First-principles data

With r²SCAN, we obtain for ScZr2Au6 (space group C2/m) a plasma frequency ωp of 3.29 eV, an rms band velocity at the Fermi level of 4.65 ×10⁵ m/s, a figure of merit ρ0λ of 22.6 ×10⁻¹⁶ Ω m², a minimum plasma energy ħω_p of 3.00 eV, a maximum Drude plasma frequency of 3.79 eV and a product of bulk resistivity and mean free path (ρ0λ) along the optimal axis of 16.3 ×10⁻¹⁶ Ω m².